formula & symmetry & system & measured & method & remark & result \\
\hline
BaZn & Cmcm, no. 63 & - & - & r²SCAN & - & ρ_calc 4.827 g/cc; average nearest-neighbor distance 2.969 Å; a 5.355 Å; unit cell dimension b 11.29 Å; cell length c 4.612 Å; d_min(Zn–any atom) 2.491 Å \\
LuPPt & Amm2, no. 38 & - & - & SOGGA & - & DOS near EF (about ±0.4 eV) 0.374 states/eV per atom \\
ordered Hf₀.₅Ti₀.₅PdW & Imm2, no. 44 & uniaxial [010] strain of +1.5% & - & rev-vdW-DF2 & - & DOS near EF (about ±0.2 eV) 1.127 states/eV per atom; elastic strain energy 3.161 meV per atom; axial stress under uniaxial loading (tensile positive) 3.603 GPa \\
anatase-type NOTa & - & biaxial ε∥ = -3%, (001) plane & unstrained NOTa (P21/c): band gap 2.5 eV & LC-ωPBE & - & calculated electronic band gap 8.09 eV \\
C₂Y & Fmmm, no. 69 & - & - & r²SCAN & - & DOS near EF (about ±0.4 eV) 0.254 states/eV per atom \\
MnCuGa & P63/mmc & - & - & SevenNet-l3i5 (machine-learned potential) & - & arithmetic mean of the Voigt and Reuss shear moduli 38.57 GPa; modulus of elasticity (Hill average) 99.58 GPa; elastic constant C11 175.6 GPa; elastic constant C12 99.83 GPa; elastic constant C13 32.77 GPa; elastic constant C33 96.17 GPa \\
BePb₂Sn₃Te₆ & C2/m, no. 12 & - & - & HSE12s+SOC & doubtful: the gap is so narrow that the bands may be crossed or inverted & calculated Eg^dir 0.258 eV \\
C₃Pb₃Si₂ & Fmm2, no. 42 & - & - & PET-OMat-S (machine-learned potential) & without LO-TO splitting & highest optical phonon frequency at Γ 881 1/cm \\